When N_O-H complex near the a-Al₂O₃/a-InGaZn₄O₇ interface (a-InGaZn₄O₇ side of interface 1, d = 2.2 Å) is calculated with hybrid DFT (HSE06) (remark: one site in one model; includes a wider rearrangement of the stack; the passivant doesn't stay bonded at the defect; an unsure charge correction; its depth differs with its charge; not checked against measurements), the binding energy of H relative to interstitial H at 6.9 Å into the amorphous InGaZn₄O₇, positive for bound, EF at the a-InGaZn₄O₇ VBM is -0.62 eV.